RuAg2(111) surface (space group Fm-3m), 14.4 Å film
functional: DFT (PBEsol)
total DOS at the Fermi energy: 0.843 states/eV per atom
spin polarization around the Fermi energy: -62.29 %
maximum spin magnetic moment on a single atom: 1.774 μB

AgSi4 (space group Fmmm), (100) surface, 4.9 Å film
functional: DFT (PBEsol)
total DOS at the Fermi energy: 0.224 states/eV per atom

WGeSi, thin film exposing the (110) face, about 14 Å thick, with Pt for the outermost Ge
functional: DFT-LDA
total DOS at the Fermi energy: 0.460 states/eV per atom

W2NbS4Se2 (space group Cm)
functional: optB88-vdW
total DOS at the Fermi energy: 0.367 states/eV per atom

Co2NiSi6(100) surface (space group I4/mmm), 3.8 Å film
functional: r2SCAN meta-GGA
total DOS at the Fermi energy: 0.444 states/eV per atom

GaAl7(11-20) surface (space group R-3m), 6.9 Å film
functional: r²SCAN+D3(BJ)-ATM
remark: doubtful
total DOS at the Fermi energy: 0.273 states/eV per atom

TaSi2, thin film exposing the (001) face, about 8 Å thick, with Al for the outermost Si
functional: MS2
total DOS at the Fermi energy: 0.244 states/eV per atom

CoB(001) surface (space group Pnma), 7.8 Å film
functional: DFT (PBE)
total DOS at the Fermi energy: 0.621 states/eV per atom

Ti3Ag(111) surface (space group Pm-3m), 7.0 Å film
functional: r2SCAN meta-GGA
remark: doubtful
total DOS at the Fermi energy: 1.423 states/eV per atom

NiZnGa2(10-10) surface (space group P-3m1), 16.7 Å film
functional: DFT (PBEsol)
total DOS at the Fermi energy: 0.467 states/eV per atom

CaZrSi2 (space group Amm2)
functional: r2SCAN meta-GGA
total DOS at the Fermi energy: 0.421 states/eV per atom
Fermi velocity averaged over the Fermi surface: 4.577 10⁵ m/s

Ti2NiSn(100) surface (space group Ama2), 9.1 Å film
functional: PW91
total DOS at the Fermi energy: 1.077 states/eV per atom

TiMo (space group Cmmm)
functional: PBE+D2
total DOS at the Fermi energy: 1.208 states/eV per atom
Fermi velocity averaged over the Fermi surface: 4.360 10⁵ m/s

Ni2GeSi (space group P2_1/m)
functional: DFT-LDA
total DOS at the Fermi energy: 0.268 states/eV per atom

marcasite FeTe2 (space group Pnnm), (010) surface, 9.4 Å film
functional: DFT (PBE)
remark: doubtful
total DOS at the Fermi energy: 0.864 states/eV per atom

SbGaSe2Te (space group R3m), sheet, 2 layers
functional: DFT-LDA
total DOS at the Fermi energy: 0.168 states/eV per atom

CdSiS3 (space group P3m1)
functional: DFT-LDA
total DOS at the Fermi energy: 0.306 states/eV per atom

FeB-type TiSi (space group Pnma)
functional: DFT (PBEsol)
total DOS at the Fermi energy: 0.257 states/eV per atom

ZrTa (space group Cmmm)
functional: r²SCAN+D3(BJ)-ATM+SOC
total DOS at the Fermi energy: 1.595 states/eV per atom
Fermi velocity averaged over the Fermi surface: 4.157 10⁵ m/s

orthorhombic PtSi (space group Pnma), (010) surface, 3.6 Å film
functional: optB88-vdW
remark: doubtful
total DOS at the Fermi energy: 0.613 states/eV per atom

SnCuO2 (space group Cm)
functional: DFT-LDA
total DOS at the Fermi energy: 0.284 states/eV per atom

TaNbN2(11-20) surface (space group P-6m2), 8.9 Å film
functional: DFT (PBEsol)
total DOS at the Fermi energy: 0.278 states/eV per atom

LuS (space group P63/mmc), (10-10) surface, 12.5 Å film
functional: r2SCAN meta-GGA
total DOS at the Fermi energy: 0.612 states/eV per atom

YAl2Si2 (space group P-3m1), (11-20) surface, 10.4 Å film
functional: WC
total DOS at the Fermi energy: 0.285 states/eV per atom

Ni(111) surface, 10.0 Å film
functional: DFT (PBE)
total DOS at the Fermi energy: 1.696 states/eV per atom
spin polarization around the Fermi energy: -80.19 %
maximum spin magnetic moment on a single atom: 0.648 μB

YCl (space group R-3m), isolated sheet, 2 layers
functional: DFT-LDA
total DOS at the Fermi energy: 1.943 states/eV per atom

W2Re, thin film exposing the (001) face, about 13 Å thick ({110} on the underlying cubic axes)
functional: DFT (PBEsol)
total DOS at the Fermi energy: 0.901 states/eV per atom

TaSnSe4 (space group P2/m), isolated sheet, 2 layers
functional: PBE+D3(BJ)
total DOS at the Fermi energy: 0.429 states/eV per atom

Ni2GaAs (space group Pmn2_1)
functional: r2SCAN meta-GGA
remark: doubtful
total DOS at the Fermi energy: 0.369 states/eV per atom

In(111) surface (space group Im-3m), 6.6 Å film
functional: r²SCAN+SOC
remark: doubtful
total DOS at the Fermi energy: 0.507 states/eV per atom

WC-type WN
functional: r2SCAN meta-GGA
total DOS at the Fermi energy: 0.484 states/eV per atom
Fermi velocity averaged over the Fermi surface: 7.397 10⁵ m/s

MnP-type PdSi(100) surface (space group Pnma), 8.3 Å film
functional: DFT (PBE)
total DOS at the Fermi energy: 0.359 states/eV per atom